orthorhombic Cl2FLa2N (space group No. 72) by r²SCAN -> calculated band gap 2.99 eV